formula & space group & system & functional & remark & highest Γ-point phonon frequency [cm-1] \\
\hline
YAg & Cmcm, no. 63 & - & BEEF-vdW & without LO-TO splitting & 142 \\
CdAs$_2$ (cadmium diarsenide) & I4$_1$22, no. 98 & - & DFT (PBEsol) & without LO-TO splitting & 252 \\
MoCr$_7$ & I4/mmm, no. 139 & (001) biaxial strain, ε$_∥$ = +2%, ε$_⊥$ = 0 & HSE06 hybrid DFT & without LO-TO splitting & 354 \\
HfPt2In & P4/mmm & - & SOGGA & without LO-TO splitting & 173 \\